Simulation summary

Task: estimate the HSE06@PBE result for KRb2AsClF5 (space group I4mm, no. 107).
Answer: calculated band gap 5.44 eV

Task: estimate the DFT-PBEsol result for cubic SnCsBr3 (space group Pm-3m, no. 221).
Answer: calculated band gap 0.23 eV